DFT results

| crystal | case | method | remark | lower limit of log10 of the uptake rate on H-terminated SiGe over that on SiO2 (400 °C) | lower limit of log10 of the uptake rate on H-terminated SiGe over that on SiO2 (500 °C) | lower limit of log10 of the uptake rate on H-terminated SiGe over that on SiO2 (600 °C) | upper limit of log10 of the uptake rate on H-terminated SiGe over that on SiO2 (400 °C) | upper limit of log10 of the uptake rate on H-terminated SiGe over that on SiO2 (500 °C) | upper limit of log10 of the uptake rate on H-terminated SiGe over that on SiO2 (600 °C) |
|---|---|---|---|---|---|---|---|---|---|
| Si0.5Ge0.5(100)-(2×1), with one H on each dimer atom versus amorphous SiO2 with 4.1 OH per nm² | initial uptake of SiCl4 with no inhibitor, precursor at 10 Pa | transition-state theory on r2SCAN+rVV10 (no better than guessing on published processes) | this method missed its lab check on sticking probabilities; first steps on ideal surfaces, not a film's selectivity; one patch of a glass that a learned potential made; the limits are for a further step that takes 1 s or no time; the reference surface relaxed to a lower form; the slab has a lower form; this approach missed its lab check on selectivity | -6.8 | -5.8 | -5.0 | -4.7 | -4.0 | -3.4 |